Calculated properties

RPA@r²SCAN on r²SCAN+rVV10 geometries gives non-polar orthorhombic (Pbcn) HfO2 (clamped to the polar phase's (001) plane at 0% biaxial strain, in its own lowest orientation) (remark: not checked against measurements) an energy relative to the polar Pca21 film of 79.6 meV per formula unit. HSE06 on r²SCAN+rVV10 geometries predicts that polar orthorhombic (Pca21) Hf0.5Zr0.5O2 with Sc on 6.25% of the cation sites and compensating vacancies on 1.56% of the O sites (on a (111) polar-phase template at -1% epitaxial strain, in its own energetically favored orientation, one Hf15Zr15Sc2O63 quasirandom configuration) (remark: not checked against measurements) has an energy relative to the polar Pca21 film of -0.7 meV per formula unit. HSE06 on r²SCAN+rVV10 geometries predicts that polar orthorhombic (Pca21) Hf0.5Zr0.5O2 with Ga on 6.25% of the cation sites and compensating vacancies on 1.56% of the O sites (clamped to the polar phase's (001) plane at -1% biaxial strain, in its own lowest orientation, one quasi-random Hf15Zr15Ga2O63 cell) (remark: not checked against measurements) has an energy relative to the polar Pca21 film of 0.0 meV per formula unit. GGA-PBEsol gives monoclinic P21/c HfO2 with 3.12% cation-site Ba doping and 1.56% of O sites vacant for charge compensation (on a (111) polar-phase template at -2% epitaxial strain, in its own energetically favored orientation, one Hf31BaO63 quasirandom configuration) (remark: not checked against measurements; the monoclinic phase is strongly distorted) an energy relative to the polar Pca21 film of 12.4 meV per formula unit. r²SCAN gives La:Hf0.5Zr0.5O2 in the antipolar Pbca phase, 6.25 cation% La, with compensating V_O on 1.56% of O sites (on a (001) polar-phase template at -3% epitaxial strain, in its own energetically favored orientation, one Hf15Zr15La2O63 quasirandom configuration) (remark: not checked against measurements) an energy relative to the polar Pca21 film of -70.5 meV per formula unit. GGA-PBEsol gives orthorhombic ZrO2 (space group Pbca, antipolar) (εxx = εyy = -2% referred to the polar phase's (111) plane, this phase's own lowest-energy orientation) (remark: not checked against measurements) an energy relative to the polar Pca21 film of -17.1 meV per formula unit. r²SCAN+rVV10 predicts that tetragonal HfO2:Si (P42/nmc, Si at 6.25% of cations) (on a (001) polar-phase template at -3% epitaxial strain, in its own energetically favored orientation, one Hf30Si2O64 quasirandom configuration) (remark: this method missed its lab check; the tetragonal cell is distorted, and is tetragonal only on average) has an energy relative to the polar Pca21 film of -41.5 meV per formula unit. DFT-LDA predicts that orthorhombic (oIII, Pca2_1) HfO2 with 1.56% of its oxygen sites left vacant without charge compensation (in-plane lattice fixed to that of the (111)-oriented polar phase under +2% biaxial strain, own lowest-energy orientation, Hf32O63 supercell) (remark: not checked against measurements) has an energy relative to the polar Pca21 film of 0.0 meV per formula unit. r²SCAN+rVV10 predicts that Ce-alloyed polar Pca2₁ HfO2 with Ce on 6.25% of cation sites (on a (001) polar-phase template at +2% epitaxial strain, in its own energetically favored orientation, one Hf30Ce2O64 quasirandom configuration) (remark: not checked against measurements) has an energy relative to the polar Pca21 film of -13.0 meV per formula unit. DFT-LDA predicts that polar orthorhombic (Pca21) ZrO2 with Ce on 6.25% of the cation sites (clamped to the polar phase's (111) plane at -1% biaxial strain, in its own lowest orientation, one quasi-random Zr30Ce2O64 cell) (remark: not checked against measurements) has an energy relative to the polar Pca21 film of 0.0 meV per formula unit. DFT-LDA predicts that ZrO2 in the tetragonal P42/nmc structure with Al replacing 6.25% of the cations, charge-balanced by vacancies on 1.56% of the O sites (on a (001) polar-phase template at -1% epitaxial strain, in its own energetically favored orientation, one Zr30Al2O63 quasirandom configuration) (remark: the same calculation in r2SCAN+rVV10 missed its lab check) has an energy relative to the polar Pca21 film of -15.0 meV per formula unit. DFT-LDA gives tetragonal P42/nmc Hf0.5Zr0.5O2 (on a (001) polar-phase template at -2% epitaxial strain, in its own energetically favored orientation, one Hf16Zr16O64 quasirandom configuration) (remark: the same calculation in r2SCAN+rVV10 missed its lab check) an energy relative to the polar Pca21 film of 29.5 meV per formula unit. DFT-LDA predicts that ZrO2 in the tetragonal P42/nmc structure with Y replacing 6.25% of the cations, charge-balanced by vacancies on 1.56% of the O sites (on a (111) polar-phase template at +2% epitaxial strain, in its own energetically favored orientation, one Zr30Y2O63 quasirandom configuration) (remark: the same calculation in r2SCAN+rVV10 missed its lab check; the tetragonal cell is distorted, and is tetragonal only on average) has an energy relative to the polar Pca21 film of -19.3 meV per formula unit. DFT-LDA predicts that monoclinic P21/c HfO2 with 3.12% cation-site Sr doping and 1.56% of O sites vacant for charge compensation (on a (001) polar-phase template at -2% epitaxial strain, in its own energetically favored orientation, one Hf31SrO63 quasirandom configuration) (remark: not checked against measurements) has an energy relative to the polar Pca21 film of -24.1 meV per formula unit. DFT-LDA gives polar orthorhombic (Pca21) Hf0.5Zr0.5O2 with Ca on 3.12% of the cation sites and compensating vacancies on 1.56% of the O sites (on a (001) polar-phase template at -3% epitaxial strain, in its own energetically favored orientation, one Zr16Hf15CaO63 quasirandom configuration) (remark: not checked against measurements) an energy relative to the polar Pca21 film of -62.3 meV per formula unit. DFT-LDA predicts that Mg:HfO2 in the antipolar Pbca phase, 3.12 cation% Mg, with compensating V_O on 1.56% of O sites (on a (111) polar-phase template at +2% epitaxial strain, in its own energetically favored orientation, one Hf31MgO63 quasirandom configuration) (remark: not checked against measurements) has an energy relative to the polar Pca21 film of -4.5 meV per formula unit. DFT-LDA predicts that cation-codoped polar orthorhombic ZrO2 containing Y (6.25% of cation sites) and Nb (6.25% of cation sites) (on a (001) polar-phase template at -2% epitaxial strain, in its own energetically favored orientation, one Zr28Y2Nb2O64 quasirandom configuration) (remark: not checked against measurements) has an energy relative to the polar Pca21 film of -23.7 meV per formula unit. GGA-PBEsol predicts that polar orthorhombic (Pca21) Hf0.5Zr0.5O2 with Mg on 3.12% of the cation sites and compensating vacancies on 1.56% of the O sites (on a (001) polar-phase template at +2% epitaxial strain, in its own energetically favored orientation, one Zr16Hf15MgO63 quasirandom configuration) (remark: not checked against measurements) has an energy relative to the polar Pca21 film of -13.4 meV per formula unit. DFT-LDA gives polar orthorhombic (Pca21) Hf0.5Zr0.5O2 with Y on 6.25% of the cation sites and compensating vacancies on 1.56% of the O sites (on a (111) polar-phase template at +2% epitaxial strain, in its own energetically favored orientation, one Hf15Zr15Y2O63 quasirandom configuration) (remark: not checked against measurements) an energy relative to the polar Pca21 film of 0.0 meV per formula unit. GGA-PBEsol predicts that monoclinic P21/c Hf0.5Zr0.5O2 with 6.25% cation-site Gd doping and 1.56% of O sites vacant for charge compensation (on a (001) polar-phase template at -3% epitaxial strain, in its own energetically favored orientation, one Hf15Zr15Gd2O63 quasirandom configuration) (remark: not checked against measurements) has an energy relative to the polar Pca21 film of -23.7 meV per formula unit. GGA-PBEsol predicts that polar orthorhombic (Pca21) ZrO2 with Gd on 6.25% of the cation sites and compensating vacancies on 1.56% of the O sites (clamped to the polar phase's (001) plane at +2% biaxial strain, in its own lowest orientation, one quasi-random Zr30Gd2O63 cell) (remark: not checked against measurements) has an energy relative to the polar Pca21 film of -13.2 meV per formula unit. GGA-PBEsol predicts that polar orthorhombic (Pca21) HfO2 with Ca on 3.12% of the cation sites and compensating vacancies on 1.56% of the O sites (on a (001) polar-phase template at -1% epitaxial strain, in its own energetically favored orientation, one Hf31CaO63 quasirandom configuration) (remark: not checked against measurements) has an energy relative to the polar Pca21 film of 0.0 meV per formula unit. GGA-PBEsol gives antipolar orthorhombic (Pbca) ZrO2 with Ca on 3.12% of the cation sites and compensating vacancies on 1.56% of the O sites (clamped to the polar phase's (111) plane at +3% biaxial strain, in its own lowest orientation, one quasi-random Zr31CaO63 cell) (remark: not checked against measurements) an energy relative to the polar Pca21 film of 8.0 meV per formula unit. r²SCAN+rVV10 gives Al:Hf0.5Zr0.5O2 in the antipolar Pbca phase, 6.25 cation% Al, with compensating V_O on 1.56% of O sites (on a (111) polar-phase template at -2% epitaxial strain, in its own energetically favored orientation, one Hf15Zr15Al2O63 quasirandom configuration) (remark: not checked against measurements; the polar phase is strongly distorted) an energy relative to the polar Pca21 film of 6.4 meV per formula unit. r²SCAN gives ZrO2 in the tetragonal P42/nmc structure with Sc replacing 6.25% of the cations, charge-balanced by vacancies on 1.56% of the O sites (on a (111) polar-phase template at +2% epitaxial strain, in its own energetically favored orientation, one Zr30Sc2O63 quasirandom configuration) (remark: the same calculation in r2SCAN+rVV10 missed its lab check; the tetragonal cell is distorted, and is tetragonal only on average) an energy relative to the polar Pca21 film of 4.9 meV per formula unit. r²SCAN+rVV10 gives tetragonal Hf0.5Zr0.5O2:Si (P42/nmc, Si at 6.25% of cations) (on a (001) polar-phase template at -2% epitaxial strain, in its own energetically favored orientation, one Hf15Zr15Si2O64 quasirandom configuration) (remark: this method missed its lab check; the tetragonal cell is distorted, and is tetragonal only on average) an energy relative to the polar Pca21 film of -46.5 meV per formula unit. r²SCAN gives tetragonal ZrO2:Ge (P42/nmc, Ge at 6.25% of cations) (on a (001) polar-phase template at +1% epitaxial strain, in its own energetically favored orientation, one Zr30Ge2O64 quasirandom configuration) (remark: the same calculation in r2SCAN+rVV10 missed its lab check; the tetragonal cell is distorted, and is tetragonal only on average) an energy relative to the polar Pca21 film of -10.9 meV per formula unit. HSE06 on r²SCAN+rVV10 geometries predicts that cation-codoped polar orthorhombic ZrO2 containing Y (6.25% of cation sites) and Ta (6.25% of cation sites) (on a (001) polar-phase template at -2% epitaxial strain, in its own energetically favored orientation, one Zr28Y2Ta2O64 quasirandom configuration) (remark: not checked against measurements) has an energy relative to the polar Pca21 film of -20.5 meV per formula unit. r²SCAN gives P21/c Hf0.5Zr0.5O2 with 6.25% of the cations replaced by Ce (on a (111) polar-phase template at +2% epitaxial strain, in its own energetically favored orientation, one Hf15Zr15Ce2O64 quasirandom configuration) (remark: not checked against measurements) an energy relative to the polar Pca21 film of -8.8 meV per formula unit. DFT-LDA predicts that monoclinic P21/c ZrO2 with 3.12% cation-site Sr doping and 1.56% of O sites vacant for charge compensation (on a (111) polar-phase template at +2% epitaxial strain, in its own energetically favored orientation, one Zr31SrO63 quasirandom configuration) (remark: not checked against measurements) has an energy relative to the polar Pca21 film of -7.5 meV per formula unit.